According to r2SCAN+SOC, MgZrAuPd [F$\bar{4}$3m] has a density of states within about 0.2 eV of the Fermi energy of 0.626 states/eV per atom and a ⟨v$_{F}$⟩ of 4.973 10⁵ m/s.

According to TM, LiZrSe$_{2}$ [P$\bar{3}$m1] has a density of states within about 0.2 eV of the Fermi energy of 0.394 states/eV per atom and a ⟨v$_{F}$⟩ of 5.295 10⁵ m/s.